DFT results

We ran DFT-PBEsol on AuIn₂AgSn (Amm2, orthorhombic) (remark: doubtful: the cell and its end members may not have kept one structure) and found that its alloy formation enthalpy from the Fmm2 parent compounds AuIn₂Sn₂ and AuIn₂Ag₂ is 27.69 meV atom⁻¹.